First-principles data

According to r²SCAN, an In atom (bonded to 5 O; to 6 O without the defect; 2.61 Å from the defect) at an O vacancy holding one H (charge +1; as H on metal; the missing O was bonded to 2 In, 1 Ga and 1 Zn; nearest metals Zn at 2.1 Å, Ga at 2.2 Å, In at 2.6 Å, In at 2.7 Å and Ga at 3.3 Å) in amorphous InGaZnO4 of low density (4.75 g/cm³) (remark: not checked against measurements; a learned potential made the glass; without the cell's charged background, about 0.2 eV higher per unit of positive charge; with the core hole its sign may differ) has an initial-state In 1s core-level binding energy shift relative to the In average in the defect-free film of 0.26 eV and a defect-induced initial-state shift in the In 1s binding energy of the same atom of 0.47 eV.
According to r2SCAN+rVV10, SiMe3(OEt) adsorbed on amorphous SiO2 with 4.1 F per nm² (coverage 0.69 per nm², intact) (remark: not checked against measurements; one small patch, and a learned potential made the glass; the surface is metastable, as it has a lower form) has an E_ad (negative values indicate attraction to the surface) of -0.65 eV.